Simulation summary

We ran rev-vdW-DF2 with HSE06 band edges on interstitial Zn in gamma-InSe in R3m (with the pure elements as reservoirs) (remark: a lower state may be missing; not checked against measurements) and found that its formation energy with Fermi level in mid gap is 1.00 eV and its most stable charge with Fermi level in mid gap is 2 e.